Calculated properties

crystal & case & theory & remark & result \\
\hline
pristine Ru(0001) & band of the umbrella of CH3 bonded to N (mixed with the antisymmetric deformation of CH3 bonded to N; 2 modes per cell) at the reacting site before the step NMe2* + H* → HNMe2 (earlier: HNMe2 dissociates at a bond to H), 1.0 nm² per periodic cell & GGA-PBEsol & not checked against measurements & IIR per cell (E ⊥ surface) 5.7 km/mol \\
clean Si(001)-2×1 & band of the antisymmetric Si-H stretch of SiH2 bonded to C and Ge (one mode per cell) at the reacting site after the step SiH3CH3(g) → SiH2CH3* + H* (at neighbouring atoms of two dimers in one row (bare Ge and bare Ge)), 2.4 nm² cell & rev-vdW-DF2 & not checked against measurements; the product may have lower forms & IIR per cell (E ⊥ surface) 4.0 km/mol \\
Si₀.₅Ge₀.₅(100)-(2×1):H (one H bonded to each dimer atom) & band of the Ge-H stretch of GeH bonded to Ge and two Si (one mode per cell) at the reacting site before the step Si-H* + Hf(NMe2)4 → Si-Hf(NMe2)3* + HNMe2, 1.2 nm² per periodic cell & GGA-PBEsol & not checked against measurements; one random arrangement of the alloy; rough, from few k-points & IR band intensity per simulation cell (sum over both field directions parallel to the surface) 28 km/mol \\
α-cristobalite SiO₂(101) with a single-silanol density of 4.9 nm⁻² & band of the O-H stretch of OH bonded to Si (2 modes per cell) at the reacting site before the step O-H* + SiH3(NiPr2) → O-SiH3* + HNiPr2, 1.6 nm² per periodic cell & rev-vdW-DF2 & not checked against measurements & IIR per cell (E ⊥ surface) 6.0 km/mol \\
zinc-blende ZnS(110), with one H2S for each top Zn, a third of them split into SH and H & band of the S-H stretch of SH2 bonded to Zn (the 6th highest in wavenumber of 6 such; one mode per cell), 1.2 nm² cell & GGA-PBEsol & not checked against measurements; rough, from few k-points & IR band intensity per simulation cell (sum over both field directions parallel to the surface) 4800 km/mol \\
diamond(111) with each topmost C atom bonded to one H atom & band of the umbrella of CH3 bonded to Si (mixed with the bend of CH bonded to three C; 2 modes per cell) at the reacting site after the step C-H* + SiMe3(NMe2) → C-SiMe3* + HNMe2, 0.9 nm² per periodic cell & rev-vdW-DF2 & not checked against measurements; the product may have lower forms & IIR per cell (E ⊥ surface) 6.2 km/mol \\
GaN(10-10) passivated with one NH₂ group on every outermost Ga and one H atom on every outermost N & band of the N-H stretch of weakly hydrogen-bonded NH bonded to three Ga (6 modes per cell), 1.0 nm² per periodic cell & rev-vdW-DF2 & not checked against measurements & IIR per cell (E ⊥ surface) 59 km/mol \\
fluorinated α-Al2O3(0001), with 15.3 bridging F per nm² & band of the Al-F stretch of F bonded to two Al (mixed with the skeletal bend at Al bonded to three F and three O; motion of the slab's own bonds; 20 modes per cell), 1.4 nm² per periodic cell & GGA-PBEsol & not checked against measurements; rough, from few k-points & IR band intensity per simulation cell (sum over both field directions parallel to the surface) 2000 km/mol \\
β-Si3N4(0001) with 6.0 Si-H and 6.0 NH per nm² & band of the bend of SiH bonded to three N (mixed with the antisymmetric Si-N stretch of NH bonded to two Si; the higher in wavenumber of 2 such; 3 modes per cell), 1.5 nm² per periodic cell & GGA-PBEsol & not checked against measurements; less sure, as it couples to atoms that were held; rough, from few k-points & IR band intensity per simulation cell (sum over both field directions parallel to the surface) 2.3 km/mol \\
hydroxylated monoclinic HfO₂(-111) slab carrying 2.3 bridging and 2.3 terminal OH groups per square nanometer & band of the O-H stretch of hydrogen-bonded OH bonded to two Hf (the higher in wavenumber of 2 such; one mode per cell) at the reacting site after the step O-H* + HfI4 → O-HfI3* + HI, 1.3 nm² per periodic cell & r2SCAN+rVV10 & not checked against measurements; the product may have lower forms & IIR per cell (E ⊥ surface) 12 km/mol \\
Cl-passivated Ge(100)-2×1 surface made up of Cl–Ge–Ge–Cl dimers & band of the Ge-Cl stretch of Cl bonded to Ge (mixed with the motion of the slab's own bonds; 8 modes per cell), 1.3 nm² per periodic cell & r2SCAN+rVV10 & not checked against measurements; this method's intensities are noisy on Si and Ge, and weak ones by twofold or more & IIR per cell (E ⊥ surface) 65 km/mol \\
amorphous Si₂N₂O at surface coverages of 1.7 nm⁻² for NH₂, 3.4 nm⁻² for OH and 3.4 nm⁻² for NH & band of the Si-O stretch of OH bonded to Si (mixed with the motion of the slab's own bonds; the higher in wavenumber of 2 such; 3 modes per cell), 1.2 nm² per periodic cell & GGA-PBEsol & not checked against measurements; one small patch, and a learned potential made the glass & IIR per cell (E ⊥ surface) 130 km/mol \\